Calculated properties

Within DFT (PBEsol), fluorite-type strontium fluoride is found to have a unit cell dimension a of 5.758 Å. Measurements on SrF2 (Fm-3m) find a = 5.8 Å (300 K).